Calculated properties

- initially bare monoclinic HfO2(-111), then modified (added HCl: 3.1 per nm²), recoil ejection of HfCl from the surface, kick along the outward normal to the group HfCl as a whole, which has 5 Hf-O bonds to the surface and whose Hf lies 2.47 Å below the highest atom, 1.31 nm² cell at 0 K, one trajectory after a recoil of 25.35 eV: r2SCAN molecular dynamics emission angle θ with respect to the surface normal as the HfClO2 comes clear 36 degrees, translational kinetic energy of HfClO2 parallel to the surface at the moment of escape 1.06 eV, E_kin (rot. + vib.) of the outgoing HfClO2 as it escapes the surface 2.09 eV, substrate kinetic energy as HfClO2 escapes from the surface 3.48 eV, maximum substrate atom displacement at the moment of HfClO2 escape 1.31 Å
- rutile SnO2 [P42/mnm], Se on O's site, neutral, Se relaxed off the site, 1e20 defects/cm³, averaged over directions: r2SCAN + T-matrix and Boltzmann transport (remark: this method missed its lab check) drop in κ_lat at room temperature 32 %, 300 K thermal resistivity rise due to defects 9.9 m K/kW
- amorphous indium gallium zinc oxide with an atomic ratio of In:Ga:Zn = 5:1:6, O atom (of those within 4 Å) whose 1s level changes most at an O vacancy (charge 0): r²SCAN (remark: such values missed their lab check; a learned potential made the glass; some sites may ionize in a larger cell; some sites include a lasting rearrangement of the glass) average absolute ¹⁷O quadrupole coupling constant C_Q for 26 sites 2.95 MHz, smallest magnitude of C_Q = e²qQ/h for ¹⁷O among 26 sites 0.79 MHz, max abs(C_Q) of ¹⁷O over 26 sites 6.10 MHz, 1σ scatter of absolute ¹⁷O C_Q values over 26 sites 1.33 MHz, 3-site mean of the magnitude of C_Q = eQV_zz/h for O-17 bound to 1 Ga and 3 Zn 2.03 MHz, average absolute quadrupolar coupling constant C_Q of O-17, 3 sites bonded to 2 In, 1 Ga and 1 Zn 2.34 MHz
- W(110), with half a layer of O in threefold hollows (2×1), after adsorbing 3.5 Cl per nm², reaction Cl(g) → Cl(surface), 1.13 nm² cell: r2SCAN+rVV10 (remark: this method missed its lab check) average ΔE of reaction over the coverage range from zero to the present coverage -3.96 eV
- gaseous Li(Me-amd), name: (N,N'-dimethylacetamidinato)lithium: binary-encounter-Bethe (BEB) theory on G0W0 levels//ωB97X-D3(BJ) (remark: not checked against measurements) energy of the electron-impact ionisation cross-section maximum 70 eV
- reaction Ni(tmeda)Cl* → Ni(tmeda)* + Cl* on Al-terminated Ni2Al3(10-11), tmeda: tetramethylethylenediamine: rev-vdW-DF2 (remark: this method missed its lab check) intrinsic activation energy of the surface step, from the adsorbed reactant 0.21 eV
- 2H-WSe2, defect pair of selenium-site phosphorus and tungsten-site molybdenum (P_Se–Mo_W), 2H polytype, at the measured lattice, charge 0, Cs symmetry, local vibrational mode: the 3rd highest of 3, mainly a stretch of W-P: PBEsol ν_harm 344 cm⁻¹
- bare AlN(10-10), ordered monolayer of the sulfonic acid C8H18O3S (R-SO3H → RSO3* + H*, R = octyl, H* on a surface anion), 2.59 molecules per nm², 2 per cell: rev-vdW-DF2 (remark: not checked against measurements) reaction energy per molecule relative to the uncoated surface and gas-phase molecules (negative = favorable) -5.46 eV, area-normalised energy of reaction between the uncoated substrate and the vapour (negative when exothermic) -14.1 eV/nm²